Ruddlesden-Popper Sr<sub>3</sub>Fe<sub>2</sub>O<sub>6</sub> | PBEsol+U | maximum polar-mode LO frequency ω<sub>LO</sub>: 674 cm^-1